First-principles data

compound, symmetry, case, method, result
Co, "Fm-3m, #225", "interstitial-interstitial C–H complex, 108-site supercell, pair separation 3.56 Å, 1 common host neighbor, C coordinated by 6 Co and H by 6 Co", DFT-r2SCAN, relaxation volume change ΔV_rel on pairing 0.0 Å^3; maximum displacement d_max of the host atoms 0.12 Å; Bader charge on C -0.95 e; nearest C–Co separation 1.84 Å; Bader charge on H -0.33 e; nearest H–Co separation 1.71 Å
Rh, "Fm-3m, #225", "pair of N atoms occupying interstitial sites, pair at 2.88 Å in a cell of 108 lattice sites, bridged by 2 host atoms, 6 Rh in the first shell of each N", DFT-r2SCAN, relaxation volume change ΔV_rel on pairing -0.1 Å^3; maximum displacement d_max of the host atoms 0.14 Å; Bader charge on N -0.88 e; nearest N–Rh separation 1.97 Å
Mo, "Im-3m, #229", "interstitial B paired with Al substituting for Mo, 108-site supercell, pair separation 4.77 Å, 1 common host neighbor, B coordinated by 6 Mo", DFT-r2SCAN, relaxation volume change ΔV_rel on pairing -0.4 Å^3; maximum displacement d_max of the host atoms 0.47 Å; Bader charge on Al 1.20 e; nearest Al–Mo separation 2.73 Å; off-centre shift of aluminum relative to its lattice site 0.09 Å; Bader charge on B -1.02 e